DFT results

| compound | case | functional | remark | E$_{sub}$ (no ZPE or thermal corrections) [kJ/mol] | sublimation enthalpy at 298 K, estimated as the static lattice energy magnitude minus 2RT [kJ/mol] | static sublimation energy (D4 dispersion term only) [kJ/mol] |
|---|---|---|---|---|---|---|
| the sublimation Zn2(C6H14O2PSe2)4(s) → Zn2(C6H14O2PSe2)4(g) (C6H14O2PSe2 has SMILES CC(C)OP(=[Se])([Se-])OC(C)C) | molecular crystal, space group C2/c, 2 formula units per primitive cell | PBE0-D4//rev-vdW-DF2 | the same calculation in rev-vdW-DF2 missed its lab check on differences between like compounds | 209.5 | 204.5 | 232.7 |